First-principles data

Compound, Space group, Case, Functional, Remark, Result
cubic Cs2NaAlF6, Fm-3m, +1% biaxial strain in the (001) plane, HSE06 hybrid DFT, -, minimum optical phonon frequency ω_min at the Γ point (imaginary modes negative) 79.66 cm⁻¹
hexagonal HfNi2Ge, P6_3/mmc, -, r2SCAN meta-GGA, -, electrical resistivity at 300 K 29 μΩ cm
tetragonal CaBeSi2As4, I-4, -, DFT (PBEsol), doubtful, electron band mass 0.25 m_0
monoclinic ordered Ta0.5Nb0.5W0.5Mo1.5, Pm, using the TaNbWRu3 cell parameters, HSE12, -, computed bandgap energy 0.0 eV
ZnSnF6, R-3, -, r2SCAN+SOC, -, formation energy -2.3 eV atom⁻¹
trigonal GaAl2P3, P3m1, external pressure of 2 GPa, DFT (PBEsol), -, average volume per atom 20 Å3/atom
famatinite Cu3SbS4, -, "ε_biax = +2.4% in the (100) plane, all other strains zero", TM, -, electronic DOS in a window of about ±0.2 eV centered on the Fermi energy 0.219 states/eV per atom
hexagonal YPd2Al3, P6/mmm, +3% (10-10) biaxial strain, v2-sregTM, -, electronic DOS in a window of about ±0.2 eV centered on the Fermi energy 0.417 states/eV per atom
SiGe, Pmma, at 2 GPa, DFT (PBEsol), -, computed E_g (direct) 0.448 eV
tetragonal magnesium boron nitride, P4/mmm, -, MACE-MPA-0 (machine-learned potential), -, "Voigt–Reuss–Hill shear modulus 50.18 GPa; isotropic Young's modulus in the Voigt–Reuss–Hill (VRH) scheme 127.3 GPa; relative energy E_rel (reference: P63/mmc structure) 67.59 meV per atom; Poisson's ratio (Voigt–Reuss–Hill average) 0.269; longitudinal sound velocity v_l (polycrystalline) 7.612 km s⁻¹; speed of sound (shear waves, polycrystal) 4.282 km s⁻¹"
tetragonal RhAu, I4_1/amd, using the RhPt cell parameters, WC, -, net magnetic moment μ 0.3 Bohr magnetons per atom
MnPt2Ga, Fm-3m, -, DFT-LDA, -, electronic DOS in a window of about ±0.2 eV centered on the Fermi energy 0.565 states/eV per atom; average Fermi velocity 5.329 10⁵ m/s; spin polarization ratio near the Fermi energy -23.35 %; maximum spin magnetic moment on a single atom 3.501 μ_B